Formula, Symmetry, System, Method, Remark, Result
clean GaAs(110), -, "reaction Mg (adatom) + Ga (top layer) → Mg (top layer) + Ga (adatom) (an adatom's exchange into the top layer), 1.35 nm² cell", rev-vdW-DF2//r2SCAN+rVV10, not checked against measurements, "ΔE_rxn 0.12 eV; E_rxn to the product, at the best site located -0.37 eV"
5-layer stack of WSe2 in AbA BcB CbC AcA CbC stacking, -, "bottom-up stacking notation, uppercase anions", rev-vdW-DF2, not checked against measurements, lattice constant set equal to that of the freestanding monolayer 3.299 Å; interlayer binding energy E_b per interface 22.63 meV Å⁻²; potential step (top vacuum minus bottom vacuum) -53.2 mV; out-of-plane polarization P_2D (positive upward) -0.471 pC/m
melt-quenched amorphous InGaZnO₄ (quench rate 3 K/ps), -, "In atom (bonded to 5 O; to 6 O without the defect; 2.41 Å from the defect) at an O vacancy (charge 0; the missing O was bonded to 1 In and 2 Ga; nearest metals Ga at 1.5 Å, Ga at 1.7 Å, In at 2.4 Å, In at 3.2 Å and Ga at 3.6 Å)", LAK on r2SCAN geometries, "such values missed their lab check, which had only other elements; a learned potential made the glass", indium-115 quadrupolar coupling C_Q 364 MHz
the reaction Rh(C2H4)2(Cp)* → Rh(C2H4)(Cp)* + C2H4* on Rh(111), -, -, RPBE//rev-vdW-DF2, "a lower path, on which other bonds change too, may exist; the reactant is unbound in this method, so this means little", "E_TS − E_IS, with the adsorbed reactant as initial state 1.50 eV"
bare Si₀.₅Ge₀.₅(100) in the p(2×2) buckled-dimer reconstruction, -, "B2H6 adsorbed, surface cell area 1.22 nm²", transition-state theory on rev-vdW-DF2//r2SCAN+rVV10, not checked against measurements; one random arrangement of the alloy, Arrhenius parameter E_a of molecular desorption at 250 °C 0.27 eV; log10(k_des/s⁻¹) for molecular desorption at 150 °C 12.1; log10(k_des/s⁻¹) for molecular desorption at 250 °C 12.7
the gas-phase dissociative ionization e⁻ + GeMe2Br → GeMe2 + Br⁺ + 2 e⁻, -, -, B2GP-PLYP-D3(BJ)//ωB97X-D3(BJ), not checked against measurements; a structure keeps a stray imaginary mode, 0 K thermochemical limit for the reaction 14.27 eV
SbI₃(s), -, "crystal of discrete molecules packed in R3̄, 2 f.u. in the primitive cell", r2SCAN+rVV10//rev-vdW-DF2, "the same calculation in rev-vdW-DF2 missed its lab check on differences between like compounds; melting and decomposition are ignored; the crystal's bond lengths may be wrong, to judge by measurements; the molecule's bonding changes as it leaves the crystal", log10 of the vapor pressure in Pa at 25 °C -3.6; log10 of the vapor pressure in Pa at 200 °C 3.1; log10 of the vapor pressure in Pa at 250 °C 4.2; log10 of the vapor pressure in Pa at 300 °C 5.0; T_sub(P_vap = 1 Torr) 436 K
quartz (silicon dioxide), "P3₂21, No. 154", silver at an interstitial site, r2SCAN with HSE06 band edges, a lower state may be missing; less sure for a partly filled d or f shell; an unsure finite-size correction; the carriers may be the host's own; a charge may not be stable; the host's gap may be too narrow, ε(2+/1+) − E_v 0.51 eV; E_c − ε(2+/1+) 7.28 eV
"NH₂/NH-terminated β-Si₃N₄(0001) (6.0 NH₂ nm⁻², 6.0 NH nm⁻²)", -, "band of the rock of CH3 bonded to N (the 2nd highest in wavenumber of 3 such; 2 modes per cell) at the reacting site after the step N-H* + SiMe2(NMe2)2 → N-SiMe(NMe2)2* + CH4, 1.5 nm² surface cell", rev-vdW-DF2, not checked against measurements; the product may have lower forms, surface-normal component of the infrared intensity per cell 1.4 km/mol
"loss of one H atom from adsorbed CH₂CH to the surface, forming C₂H₂* and H*, on Si-terminated Mo₃Si(110)", -, -, rev-vdW-DF2, not checked against measurements, energy of reaction with all species adsorbed separately 0.33 eV
reaction Ni(Me-amd)* → Ni* + Me-amd* on Si-terminated NiSi2(111), -, "Me-amd: N,N'-dimethylacetamidinate", RPBE//rev-vdW-DF2, this method puts whole depositions too far uphill, energy of reaction with all species adsorbed separately 0.49 eV
pair of neutral C and Ba atoms in vacuum, -, "lowest state identified, negative values mean the barium end is negative", scalar-relativistic r2SCAN, -, net electric dipole at a pair distance of 1 Å 3.27 D; net electric dipole at a pair distance of 1.1 Å 4.41 D; net electric dipole at a pair distance of 1.2 Å 5.27 D; net electric dipole at a pair distance of 1.3 Å 5.75 D; net electric dipole at a pair distance of 1.4 Å 5.90 D; net electric dipole at a pair distance of 1.5 Å 6.00 D